DFT results

crystal  space group  system  functional  remark  smallest-magnitude principal value of the ²⁵Mg hyperfine tensor [MHz]  intermediate-magnitude principal value of the ²⁵Mg hyperfine tensor [MHz]  ²⁵Mg principal hyperfine coupling constant of largest magnitude [MHz]
monoclinic HfO2  P2_1/c  nitrogen–magnesium complex (N_O–Mg_Hf), charge +2, spin 1/2, on the O site with 3 Hf at a mean 2.08 Å, about C1 symmetry, nucleus: Mg with 4 O at 1.93 to 2.02 Å and 1 N at 2.03 Å, part of the defect, 2.03 Å from the atom with the most spin  hybrid DFT (HSE06)  the isotropic part lacks core polarization  -10.6  -10.7  -15.4
cubic MgO  Fm-3m  magnesium vacancy, charge +2, spin 2, about D4h symmetry, nucleus: Mg with 6 O at 2.00 to 2.25 Å, 2.25 Å from the atom with the most spin, mean of 4 alike  hybrid DFT (HSE06)  HSE06, which gave the structure, may spread the hole too far; the isotropic part lacks core polarization  1.05  1.64  1.65
diamond cubic Si  Fd-3m  substitutional magnesium dopant, charge 0, spin 1, about C3v symmetry, nucleus: Mg with 4 Si at 2.49 to 2.61 Å, part of the defect, 2.58 Å from the atom with the most spin  hybrid DFT (HSE06)  the isotropic part lacks core polarization  3.07  3.07  8.07
beta-N4Si3  -  hydrogen–magnesium complex (H_i–Mg_Si), charge 0, spin 1/2, about Cs symmetry, nucleus: Mg with 4 N at 1.92 to 2.07 Å and 1 H at 2.12 Å, part of the defect, 1.94 Å from the atom with the most spin  hybrid DFT (HSE06)  the isotropic part lacks core polarization  3.22  3.56  3.81
anatase TiO2  I41/amd  Mg on Ti's site, charge -1, spin 1/2, about C2v symmetry, nucleus: Mg with 6 O at 2.01 to 2.18 Å, part of the defect, 2.18 Å from the atom with the most spin  hybrid DFT (HSE06)  this charge is never the stable one; the isotropic part lacks core polarization  0.96  1.73  1.76
bixbyite In2O3  -  magnesium-for-indium substitution, charge +1, spin 1, on the In site with 6 O at a mean 2.19 Å, about C1 symmetry, nucleus: Mg with 6 O at 2.06 to 2.20 Å, part of the defect, 2.2 Å from the atom with the most spin  hybrid DFT (HSE06)  a lower, rearranged state exists; the isotropic part lacks core polarization  3.13  3.18  3.44
α-quartz O2Si  P3_221  nitrogen–magnesium complex (N_O–Mg_Si), charge +2, spin 1/2, about C1 symmetry, nucleus: Mg with 4 O at 1.82 to 2.14 Å, part of the defect, 2.88 Å from the atom with the most spin  hybrid DFT (HSE06)  the isotropic part lacks core polarization  -2.34  -2.51  -3.34